Computed values

compound & system & method & remark & result \\
\hline
loss of one H atom from adsorbed CH$_{3}$C(C)CHC(CH)CH$_{3}$ to the Ru(10-15) surface, leaving CH$_{3}$C(CH)CHC(C)CH$_{2}$* and H* & - & harmonic transition-state theory on optB88-vdW//rev-vdW-DF2 & the same calculation in rev-vdW-DF2 missed its lab check on barriers & log10 of the forward rate constant in s⁻¹ (200 °C) 12.2; log10 of the forward rate constant in s⁻¹ (300 °C) 12.3; log10 of the forward rate constant in s⁻¹ (400 °C) 12.4; log10 of the backward rate constant in s⁻¹ (300 °C, per site at unit coverages) 8.2 \\
reaction Mo(CH2CHCH2)Cp(CO)2* → Mo(CH2CHCH2)(CO)2* + (Cp)* on Mo(110) & - & harmonic transition-state theory on rev-vdW-DF2 & this method missed its lab check on barriers; it probably has a faster way to split; DFT didn't follow the whole path & log10 of the forward rate constant in s⁻¹ (200 °C) -1.1; log10 of the forward rate constant in s⁻¹ (300 °C) 1.5; log10 of the forward rate constant in s⁻¹ (400 °C) 3.3; log10 of the backward rate constant in s⁻¹ (300 °C, per site at unit coverages) -4.2; log10 of the reaction probability per collision from the gas (300 °C) 0.0 \\
reaction Co(iPr-amd)* + H* → Co* + HiPr-amd* on Al/Co-terminated CoAl(110) & HiPr-amd: N,N'-diisopropylacetamidine, iPr-amd: N,N'-diisopropylacetamidinate & harmonic transition-state theory on rev-vdW-DF2 & this method missed its lab check on barriers; the program warned about an electronic state; the saddle is only one stage's, and another may be higher; DFT didn't follow the whole path & log10 of the forward rate constant in s⁻¹ (200 °C, per site at unit coverages) -2.7; log10 of the forward rate constant in s⁻¹ (300 °C, per site at unit coverages) 0.1; log10 of the forward rate constant in s⁻¹ (400 °C, per site at unit coverages) 2.1; log10 of the backward rate constant in s⁻¹ (300 °C, per site at unit coverages) 7.9 \\
reaction cyclo[C(CH3)(O)CHCHCHCH]* → (MeCp)* + O* on Rh(211) & - & harmonic transition-state theory on r²SCAN+rVV10//rev-vdW-DF2 & the same calculation in rev-vdW-DF2 missed its lab check on barriers; the slab's lower magnetic state isn't used & log10 of the forward rate constant in s⁻¹ (200 °C) 8.8; log10 of the forward rate constant in s⁻¹ (300 °C) 9.6; log10 of the forward rate constant in s⁻¹ (400 °C) 10.1; log10 of the backward rate constant in s⁻¹ (300 °C, per site at unit coverages) 0.4 \\
the reaction Ir(acac)3* → Ir(CH3C(O)CC(CH3)O)(acac)2* + H* on Ir(211) & acac: acetylacetonate & harmonic transition-state theory on r²SCAN+rVV10//rev-vdW-DF2 & the same calculation in rev-vdW-DF2 missed its lab check on barriers & log10 of the forward rate constant in s⁻¹ (200 °C) 9.2; log10 of the forward rate constant in s⁻¹ (300 °C) 9.6; log10 of the forward rate constant in s⁻¹ (400 °C) 10.0; log10 of the backward rate constant in s⁻¹ (300 °C, per site at unit coverages) -8.0; log10 of the reaction probability per collision from the gas (300 °C) 0.0 \\